formula & case & theory & remark & result \\
\hline
Ge(111) with a monolayer of H (one on each outermost Ge atom) & etch step (*Ge)GeH2F + HF(g) → *GeH + GeH2F2(g) (HF breaking the last Ge-Ge back bond), 1.25 nm² slab model & transition-state theory on HSE06-D3(BJ)//r2SCAN+rVV10 with a CCSD(T) cluster correction & r2SCAN+rVV10 missed its lab check on barriers & log10 of the rate of crossing the barrier in s⁻¹ (from the gas at 1 Torr, per free site, 25 °C) -26.3; log10 of the rate of crossing the barrier in s⁻¹ (from the gas at 1 Torr, per free site, 250 °C) -13.9; log10 of the rate of crossing the barrier in s⁻¹ (from the gas at 1 Torr, per free site, 600 °C) -7.2; log10 of the rate constant of crossing the barrier in s⁻¹ (from the adsorbed state, 25 °C) -21.9; log10 of the rate constant of crossing the barrier in s⁻¹ (from the adsorbed state, 250 °C) -7.4; log10 of the rate constant of crossing the barrier in s⁻¹ (from the adsorbed state, 600 °C) 0.4 \\
α-cristobalite SiO2(101) with 4.9 single silanols per nm² & reaction O-BH2* + H2O → O-BH(OH)* + H2 (co-reactant's ligand exchange; following O-H* + BH3 → O-BH2* + H2; the grafted B is bonded to one O of the surface), 1.63 nm² cell & transition-state theory on r2SCAN+rVV10 & this method missed its lab check on barriers & log10 of the rate of crossing the barrier in s⁻¹ (from the gas at 1 Torr, per free site, 100 °C) 3.1; log10 of the rate of crossing the barrier in s⁻¹ (from the gas at 1 Torr, per free site, 200 °C) 2.4; log10 of the rate of crossing the barrier in s⁻¹ (from the gas at 1 Torr, per free site, 300 °C) 2.0; log10 of the rate of crossing the barrier in s⁻¹ (from the gas at 1 Torr, per free site, 400 °C) 1.7; log10 of the rate constant of crossing the barrier in s⁻¹ (from the adsorbed state, 100 °C) 3.9; log10 of the rate constant of crossing the barrier in s⁻¹ (from the adsorbed state, 200 °C) 5.6 \\